First-principles data

compound & case & method & remark & Bader charge of N (ground state) [e] & Bader charge of N (with the core hole, counting its charge) [e] & adsorbate's gain of Bader electrons with the core hole (which overstates the charge transfer) & range of the initial-state N 1s shifts over the like atoms (highest less lowest) [eV] \\
\hline
clean β-Si$_{3}$N$_{4}$(0001) surface & N atom (bonded to 2 C and Ti, and to Si of the surface; one of 3 alike) of intact adsorbed Ti(NMe2)4, coverage 0.67 per nm² & r2SCAN on r2SCAN+rVV10 geometries & the surface is metastable, as it has a lower form; at best metastable, as a reacted form is lower & -1.45 & -1.31 & 0.22 & 0.23 \\